First-principles data

Si dangling bond (backed by three O) with added OH near the interface of SiO2 on Si(110), at a depth of 4.3 Å in amorphous SiO2 from interface 2; HISS (remark: one site in one model; shallow levels aren't counted; a lower structure may be missing); stable charge across the gap of Si: 0.00 e
Si dangling bond (backed by two Si and one O) with added F near the interface of La-doped HfO2/SiO2 on Si(001), 0.4 Å from the bottom SiO2/Si(001) interface (interface 4), on the Si side; HISS (remark: one site in one model; shallow levels aren't counted; a lower structure may be missing); stable charge across the gap of Si: 0.00 e